Simulation summary

Within EAM (force field), a (100)-oriented α-TiPd surface (film 6.8 angstroms in thickness) is found to have a surface energy σ of 1.39 J/m².
The (11-20) surface of GdAl2Si2 (P-3m1) (6.3 Å film) was studied in HSE06 (remark: doubtful: it includes the strain energy of another functional's geometry), where its surface energy σ equals 1.13 J/m².
Within r²SCAN, a neutral tantalum monovacancy (V_Ta) (site 2 of 5) in ordered Ta7W0.5Mo0.5 (P4/mmm, #123) (32-atom supercell) is found to have a mean radial displacement of the defect's first coordination shell (positive outward) of -0.130 Å and a displacement d_max of the most displaced host atom of 0.132 Å.
Within PBEsol, a neutral oxygen monovacancy (V_O) (site 6 of 6) in KZnB3O6 (P-1, #2) (44-atom supercell, elemental reference states) is found to have a defect formation energy of 5.99 eV.